Formula & Symmetry & Theory & Remark & Bulk over shear modulus & Longitudinal sound speed [km/s] & Transverse sound speed [km/s] & Mean sound speed [km/s] & Debye temperature [K] & Minimum lattice thermal conductivity [W/(m K)] \\
\hline
WRhPd & Cmcm & r²SCAN & metallic, and in good metals electrons carry most of the heat & 2.44 & 5.40 & 2.78 & 3.11 & 380 & 1.0 \\